First-principles data

Crystal; Space group; observed; Functional; Remark; Formation energy [eV per atom]
TiWZrC₂; R3m; -; PET-OMat-S (machine-learned potential); -; -0.60
Ga₅PSb₄; Imm2; -; r2SCAN+D3(BJ); doubtful: it includes the strain energy of another functional's geometry; -0.23
HfCrAs₄; Cm; -; MS2; doubtful: it includes the strain energy of another functional's geometry; -0.39
Cr₂PAs; Pmn2₁; -; MACE-MPA-0 (machine-learned potential); -; -0.35
GeSb₂S₂Te₂; R3m; -; rev-vdW-DF2; -; -0.03
GaBP₂; P-4m2; -; r2SCAN meta-GGA; doubtful: it includes the strain energy of another functional's geometry; -0.27
Ti3CrW2N6; P-6; -; DFT (PBE); doubtful: it includes the strain energy of another functional's geometry; -0.88
KScZr₂O₆; I-42m; -; DFT (PBEsol); -; -3.13
Ca₂RuSnO₆; P4/mmm; -; DFT (PBE); -; -1.86
In₂B₂P₃As; Pm; -; DFT (PBEsol); -; 0.22
HfTiSi₂O₈; Pmmm; -; r2SCAN meta-GGA; -; -3.06
SnGeSi₈; R3m; -; DFT-LDA; doubtful: it includes the strain energy of another functional's geometry; 0.07
GaAlBi2; P3m1; -; r2SCAN meta-GGA; -; 0.03
hafnium germanate (HfGeO₄); I-4m2; -; r2SCAN meta-GGA; -; -2.77
Pb₃Si₅; C222; -; SevenNet-l3i5 (machine-learned potential); -; 0.33
bismuth monoiodide (BiI); Fm-3m; BiI (C2/m): formation enthalpy = -13.33 kcal/mol (298 K); r2SCAN+D3(BJ); -; 0.15
LiAgBrI; R3m; -; PBE+D3(BJ); -; -1.05
ScCd4; I4/m; -; r2SCAN meta-GGA; doubtful: it includes the strain energy of another functional's geometry; -0.10
LaSc₂AlO₆; R32; -; DFT (PBE); -; -3.20
Ho2Co2Ag; P4/mbm; -; DFT (PBE); -; -0.20
WMoGeSi3; P4mm; -; LDA+SOC; doubtful: it includes the strain energy of another functional's geometry; -0.38
Nb₃Au; Pm-3n; -; PET-MAD-S 1.6 (machine-learned potential); -; -0.12
Sn₂C; I4₁/amd; -; DFT (PBEsol); -; 0.92
In₄GaPAs₄; I4mm; -; rSCAN; doubtful: it includes the strain energy of another functional's geometry; -0.08